Simulation summary

We ran r²SCAN on the (20-25) face of boron subphosphide [R-3m] and found that its surface energy is 3.33 J/m2.
We ran r²SCAN on the (211) surface of SrHgCl4 [I41/a] and found that its surface energy is 0.22 J/m2.
We ran r2SCAN+rVV10 on the (221) surface of Y3ZrO [P4/mmm] and found that its surface energy is 1.38 J/m2.
We ran r²SCAN on the (10-12) face of WCo3 [P-6m2] and found that its surface energy is 2.23 J/m2.
We ran r²SCAN on the (20-1) face of eta′-Cu6Sn5 and found that its surface energy is 0.83 J/m2.
When the (0001) face of GeAs2Te4 [R-3m] is calculated with r2SCAN+D4, the surface energy is 0.14 J/m2.
When the (230) face of MgAl2GeN4 [Pmn2_1] is calculated with r²SCAN, the surface energy is 2.14 J/m2.
We ran r²SCAN on the (112) face of Sr3GeO5 [I4/mcm] and found that its surface energy is 1.04 J/m2.
When the (112) face of CrB-type HfAl is calculated with r²SCAN, the surface energy is 2.00 J/m2.
We ran r²SCAN on the (110) face of ordered BaHf0.5Ti0.5O3 [Fm-3m] and found that its surface energy is 1.32 J/m2.
When the (20-1) face of KLiZnO2 [C2/m] is calculated with r²SCAN, the surface energy is 0.46 J/m2.
When the (11-20) face of Hf2NiGa3 [R-3m] (NM calculation) is calculated with PBEsol, the surface energy is 1.84 J/m2.
When the (10-11) face of Fe4Co3 [R-3m] is calculated with r²SCAN, the surface energy is 2.76 J/m2.
When the (101) face of LaIrCu [Imma] is calculated with r²SCAN (remark: perhaps lowered by a distortion), the surface energy is 1.17 J/m2.
When the (11-23) face of Fe4Zn [R-3m] is calculated with r²SCAN, the surface energy is 2.29 J/m2.
When the (11-1) face of In2Sn [C2/m] is calculated with r2SCAN+rVV10, the surface energy is 0.50 J/m2.